Simulation summary

trigonal Ni7Ge2Si2 [P3m1]
functional: AM05
average DOS within approximately ±0.4 eV of the Fermi level: 0.491 states/eV per atom